hexagonal perovskite Ba₅O₁₅Ta₄, -1.6% uniaxial strain along [1-100] | PBEsol (remark: without LO-TO splitting) | maximum zone-center phonon frequency (no LO-TO splitting): 856 cm^-1
CLa₂N₂O₂ (P3̄m1) | PBEsol (remark: without LO-TO splitting) | maximum zone-center phonon frequency (no LO-TO splitting): 2107 cm^-1
P₂ScY₂Zr (Immm), +1.6% biaxial strain in the (001) plane | HSE06 (remark: without LO-TO splitting) | maximum zone-center phonon frequency (no LO-TO splitting): 265 cm^-1
SSe₃Sn₄ (Pmmm), on the lattice of Pb4SSe3 | PBEsol (remark: without LO-TO splitting) | maximum zone-center phonon frequency (no LO-TO splitting): 156 cm^-1
AlIn₃N₃Sb (P3m1), on the lattice of In3AlN3As | PET-OMat-S (machine-learned potential) (remark: without LO-TO splitting) | maximum zone-center phonon frequency (no LO-TO splitting): 721 cm^-1
CaLaSi2 (Cmcm) | PET-OMAD-S (machine-learned potential) (remark: without LO-TO splitting) | maximum zone-center phonon frequency (no LO-TO splitting): 346 cm^-1
Hg₃S₈Zn₅ (P3m1) | PET-OMat-S (machine-learned potential) (remark: without LO-TO splitting) | maximum zone-center phonon frequency (no LO-TO splitting): 320 cm^-1
Al₂PtSrZn (I4mm) | PET-OMat-S (machine-learned potential) (remark: without LO-TO splitting) | maximum zone-center phonon frequency (no LO-TO splitting): 287 cm^-1
Al₃CoGa₂Nb₃ (P6̄2m) | PBEsol (remark: without LO-TO splitting) | maximum zone-center phonon frequency (no LO-TO splitting): 361 cm^-1
B2 CoTi (Pm3̄m), +3% biaxial strain in the (110) plane | PET-OMat-S (machine-learned potential) (remark: without LO-TO splitting) | maximum zone-center phonon frequency (no LO-TO splitting): 219 cm^-1
O₈SiTiZr₂ (C222) | PET-OMAD-S (machine-learned potential) (remark: without LO-TO splitting) | maximum zone-center phonon frequency (no LO-TO splitting): 856 cm^-1
Al₃As₂P (P3m1) | SevenNet-l3i5 (machine-learned potential) (remark: without LO-TO splitting) | maximum zone-center phonon frequency (no LO-TO splitting): 406 cm^-1